DFT results

1. rhombohedral ordered Ga0.8Al0.2 in R-3: r²SCAN magnetic moment per atom 0.0 μB/atom
2. rhombohedral ordered Mg0.5Zn0.5S in R3m: HSE magnetic moment per atom 0.0 μB/atom
3. tetragonal KGe2AsTe in P42: r²SCAN magnetic moment per atom 0.0 μB/atom
4. tetragonal HfSiAs in P4/nmm: r²SCAN magnetic moment per atom 0.0 μB/atom
5. rhombohedral ordered In0.5Ga0.5O in R3m: HSE06+D3 magnetic moment per atom 0.0 μB/atom
6. monoclinic PdB5P7O26 in P2: r²SCAN magnetic moment per atom 0.0 μB/atom
7. orthorhombic BaBe8As2P4 in Immm: r2SCAN+rVV10 magnetic moment per atom 0.0 μB/atom
8. orthorhombic Fe4As2O9 in Pbam: r2SCAN+U magnetic moment per atom 0.0 μB/atom